DFT results

| formula | space group | experiment | method | result |
|---|---|---|---|---|
| orthorhombic Ca2Cu5Co4AuGe4O24 | P222, orthorhombic | - | hybrid DFT (HSE06) | formation enthalpy -1.26 eV/atom |
| monoclinic Fe7Al (241) surface | C2/m, monoclinic | - | DFT (r2SCAN) | E_vac − E_F 3.78 eV |
| monoclinic CuAl2PN4 (010) surface | Pc, monoclinic | - | DFT (r2SCAN) | surface energy per unit area 1.74 J m⁻² |
| Ca2Y2MnFeZr2O12 | Cc | - | DFT (r2SCAN) | maximum local magnetic moment 3.80 μB; magnetization 0.00 T; FM stabilisation energy against the most favourable competing order -89 meV per magnetic atom |
| monoclinic NiTeO4 | P21/c, monoclinic | - | r2SCAN+U | bulk modulus B 164 GPa |
| orthorhombic YPSe3 | P212121, orthorhombic | - | r2SCAN+rVV10 | net magnetic moment μ 0.00 μB per atom |
| rhombohedral Ti4Mn4Al | R-3, rhombohedral | - | DFT (r2SCAN) | G-modulus 51 GPa; elastic modulus (E) 118 GPa |
| monoclinic Na3BiO4 (10-1) surface | P2/c, monoclinic | - | DFT (r2SCAN) | IP 5.52 eV |
| monoclinic ScGe3N5 | P21/m, monoclinic | - | DFT (r2SCAN) | net magnetic moment μ 0.00 μB per atom |
| tetragonal FePt3 | I4/mmm, tetragonal | FePt3 (isoferroplatinum, Pm-3m): density 18.42 g/cm³ (calculated from X-ray cell) | DFT (r2SCAN) | theoretical density 18.09 g/cm3; energy relative to competing phases 49 meV atom⁻¹; cohesive energy 5.68 eV/atom; DOS at E_F 0.78 per eV per atom |
| tetragonal Ba2Sr2MnFeTaWO12 (112) surface | P-4, tetragonal | - | DFT (r2SCAN) | surface energy per unit area 1.07 J m⁻² |
| ZnBe5N4 | R3m | - | DFT (r2SCAN) | cell volume per atom 7.5 Å3/atom |
| monoclinic Li4C3 | C2/m, monoclinic | - | DFT (r2SCAN) | cell volume per atom 9.8 Å3/atom |
| Mg11Ni2Mn7Ge10O40 | R-3m | - | r2SCAN+U | G-modulus 92 GPa; elastic modulus (E) 235 GPa |
| monoclinic CuInSn2SiN4 | P21/c, monoclinic | - | r2SCAN+rVV10 | theoretical density 6.64 g/cm3; energy relative to competing phases 78 meV atom⁻¹; cohesive energy 4.51 eV/atom; DOS at E_F 0.06 per eV per atom |
| hexagonal Ba2FeCrO5 | P63/mmc, hexagonal | - | r2SCAN+U | theoretical density 5.53 g/cm3; energy relative to competing phases 25 meV atom⁻¹ |